{"compound": "single Sn atom adsorbed at the B step edge (triangular microfacet) of Cu(111)", "method": "r2SCAN+rVV10", "step-foot site energy referenced to the terrace [eV]": -0.739}